Calculated properties

Calculations on BaGaBi (P63mc) with r²SCAN+rVV10 yield a states at the Fermi level per eV per atom of its element (Ba 5d) of 0.051, a states at the Fermi level per eV per atom of its element (Ga 4s) of 0.026, a states at the Fermi level per eV per atom of its element (Ga 4p) of 0.047, a states at the Fermi level per eV per atom of its element (Bi 6s) of 0.011 and a states at the Fermi level per eV per atom of its element (Bi 6p) of 0.093.